First-principles data

ZrTiPd$_2$Si$_2$ (R3m) (+0.8% (11-20) biaxial strain) was studied in hybrid DFT (HSE06), where its strong-absorption edge at α = 10 × 10⁴ cm⁻¹ equals 1.984 eV, its reflectance at 589 nm equals 50.61 %, its refractive index at 589 nm equals 5.723, its extinction coefficient κ (λ = 589 nm) equals 1.073, its refractive index at 193 nm equals 2.019 and its extinction coefficient κ (λ = 193 nm) equals 2.167.

TiVMn$_2$S$_8$ (P-1) was studied in rVV10, where its electronic density of states near the Fermi level (within about 0.4 eV) equals 0.502 states/eV per atom, its degree of spin polarisation around E$_F$ equals 17.50 %, its maximum local spin moment equals 2.779 Bohr magnetons and its configurational energy relative to the ordered P-1 structure containing 67% unlike pairs equals 1.002 meV per atom.

Within DFT (r2SCAN), AlB2-type VB2 (P6/mmm) (-2.4% biaxial strain in the (0001) plane) is found to have an electronic density of states near the Fermi level (within about 0.2 eV) of 0.389 states/eV per atom, a mean Fermi speed of 5.091 10⁵ m/s, a strain energy per atom of 23.11 meV per atom and a direction-averaged in-plane stress σ$_{ip}$ (positive for tension) of -20.47 GPa.

B$_2$PN (Amm2) was studied in rev-vdW-DF2, where its minimum optical phonon frequency ω$_{min}$ at the Γ point (imaginary modes negative) equals 121.9 1/cm, its strong-absorption edge at α = 10 × 10⁴ cm⁻¹ equals 1.821 eV, its reflectance at 589 nm equals 34.26 %, its refractive index at 589 nm equals 3.629, its extinction coefficient κ (λ = 589 nm) equals 0.807 and its refractive index at 193 nm equals 2.255.